Simulation summary

r2SCAN+rVV10 predicts that Cr-substituted wurtzite GaN (4.17% cation-site substitution) (stress-free, one quasi-random Ga46Cr2N48 cell, single domain) (remark: not checked against measurements; the gap is narrow, which makes responses unsure) has an elastic constant C11 of 336 GPa, an elastic constant C12 of 160 GPa, an elastic constant C13 of 103 GPa, an elastic constant C33 of 386 GPa and an elastic constant C44 of 91 GPa.
hybrid DFT (HSE06) gives Pb_Ga in β-Ga2O3 in No. 12 (on the Ga site with 6 O neighbours at a mean 2.00 Å, net spin 1 μB at charge 0 and 0 μB at charge -1) (remark: one charge is never the lowest (negative U); the host also self-traps holes; such values missed their lab check) an emission bandwidth at 0 K for hole capture by a center of charge -1 of 0.52 eV.